- Ge(100)-(2×1) with the dangling bond of each dimer atom saturated by H, band of the rock of CH3 bonded to N (mixed with the rock of CH3 bonded to C; the lower in wavenumber of 2 such; 4 modes per cell) at the reacting site after the step Ge-H* + Hf(NEtMe)4 → Ge-Hf(NEtMe)3* + HNEtMe, 1.3 nm² supercell: DFT (PBEsol) (remark: the product may have lower forms) intensity-weighted mean harmonic frequency 1062 cm-1
- dissociative attachment process e + ReOF4 → O⁻ + ReF4 in the gas phase: B2GP-PLYP-D3(BJ)//ωB97X-D3(BJ) (remark: not checked against measurements) thermochemical threshold at 0 K 5.14 eV
- clean GaAs(001)-c(4×4)β, reaction P2(g) → P2* (adsorption of a growth species), 1.28 nm² cell: RPBE//r²SCAN+rVV10 (remark: not checked against measurements; a bond of the slab itself opens; includes a rearrangement of the surface) ΔE_ads (negative when energetically favorable) -0.02 eV
- amorphous Si3N4 film surface with NH2 and NH site densities of 4.3 and 4.3 nm⁻², respectively, thiophene adsorbed, 1.16 nm² surface unit cell, gas-phase pressure of 10 Pa: transition-state theory on rev-vdW-DF2//r²SCAN+rVV10 (remark: not checked against measurements; one patch of a glass that a learned potential made; the slab has a lower form) log10 of the equilibrium fractional coverage by the intact molecule at 250 °C, ignoring reactions -7.6
- wurtzite GaN containing 8.33 at.% boron relative to total cations, (0001) film, εxx = εyy = -1%, single SQS cell (Ga44B4N48): DFT (LDA) (remark: not checked against measurements) piezoelectric coupling coefficient kt^2 0.7 %
- gaseous SiF3(SMe)⁻, doublet, in loosely held pieces, anion of: trifluoro(methanethiolato)silane: ωB97X-D3(BJ) net Hirshfeld charge on the Si atom 0.37 e, Hirshfeld charge on each F atom -0.24 e, Si Hirshfeld spin population 0.00, per-atom F Hirshfeld spin population 0.00
- Sb-doped β-Ga2O3 (C2/m, 4.17% of Ga sites substituted, 1.6×10²¹ cm⁻³), neutral dopant in a periodic supercell, site coordinated by 6 O, undoped r2SCAN lattice parameters, Cs site symmetry, without SOC: HSE06 on r²SCAN geometries (remark: not checked against measurements; another form is close in energy, and other methods may prefer it; the conduction band edge is ill-defined) ΔEC on doping, lowest sublevel of the split edge -1.761 eV, spectral weight of the lowest sublevel of the split CBM 35 %, doping-induced energy shift of the second level from the bottom of the split CB edge manifold 0.531 eV, spectral weight of the second-lowest level of the split conduction band edge 64 %
- loss of one H atom from adsorbed CH3CHC(O)CHCHCHC to the Rh(111) surface, leaving CH2CHC(O)CHCHCHC* and H*: rev-vdW-DF2 C-H bond length in the transition state (breaking bond) 1.29 Å, magnitude of the imaginary vibrational wavenumber at the saddle point, slab kept rigid 149 cm-1, total net Bader charge of the adsorbed species in the TS geometry -0.76 e, zero-point energy correction to the forward activation energy -0.13 eV